Calculated properties

crystal & symmetry & case & functional & result \\
\hline
AlGaInO$_{6}$Y & R3 & - & DFT-PBE & mean electron mass 0.34 m_e \\
antifluorite K$_{2}$S & - & (111)-oriented surface, 12.7 Å thick film & DFT-PBEsol & calculated band gap 2.16 eV \\